formula & space group & system & method & result \\
\hline
Hf$_2$Nd$_2$O$_7$ & Fd$\bar{3}$m & - & r²SCAN & formation energy from the elements -3.80 eV per atom \\
Al$_2$MnSi & P2$_1$/c & no spin & r²SCAN & atomic volume 14.8 Å³ per atom \\
Li4Co3Ti3Nb2O16 & Cm & - & r2SCAN+U & atomic volume 10.6 Å³ per atom \\
BiCa$_2$F & Cmcm & temperature: 900, bands: hse06, carriers: electrons, doping: 19 & strained cells' levels (r2SCAN, without spin-orbit coupling) & deformation potential constant E$_1$ for electrons 2.3 eV \\
Al$_2$AuTh & Cmcm & - & r²SCAN & atomic volume 21.4 Å³ per atom \\
SrS$_2$C$_2$N$_2$ & C2/c & - & r2SCAN+rVV10 & modulus of rigidity (G) 17 GPa; E 43 GPa \\
AlAg$_2$BSe$_4$ & I$\bar{4}$ & - & HSE & net spin moment 0.00 μB/atom \\
ordered Mg$_{0.5}$Hg$_{0.5}$Se & P$\bar{4}$m2 & - & r2SCAN+rVV10 & atomic volume 27.4 Å³ per atom \\
Ga$_3$CuSr$_2$(111) slab & Fmmm & - & r²SCAN & surface energy 0.71 J/m2 \\
AlTm$_2$S & Cmcm & - & r²SCAN & mean free path above which phonons carry half of the heat at room temperature (Boltzmann transport, r²SCAN) 62.4 nm; four-phonon scattering fraction for heat-carrying modes at room temperature from the Boltzmann transport equation with r2SCAN 14.2 % \\
Pt$_2$Sc$_2$Li & P4/mbm & - & r²SCAN & modulus of rigidity (G) 27 GPa; E 75 GPa \\
YVO3 & Pnma & - & r2SCAN+U & bulk elastic modulus 198 GPa \\
Sn$_2$TeS$_2$ & Ama2 & - & r2SCAN+rVV10 & mean free path above which phonons carry half of the heat at room temperature (Boltzmann transport, r²SCAN) 3.6 nm; four-phonon scattering fraction for heat-carrying modes at room temperature from the Boltzmann transport equation with r2SCAN 16.4 % \\
CrFeCa$_2$O$_5$ & Pnma & - & r2SCAN+U & atomic volume 12.2 Å³ per atom \\
CuZn2GaTe4 & I-42m & - & r²SCAN & density 5.76 g cm⁻³; energy above the lowest-energy combination of other phases 5 meV/atom; cohesive energy per atom 2.79 eV per atom \\
Sc$_2$OSe$_2$ & P2$_1$/c & - & r²SCAN & net spin moment 0.00 μB/atom \\